First-principles data

[SevenNet-l3i5 (machine-learned potential)] V2HfC3 [#164]: lowest optical phonon at the zone centre (negative if imaginary) = 134.0 cm⁻¹
[HSEsol+SOC] Ni2Y2Te [#187]: theoretical band gap = 0.00 eV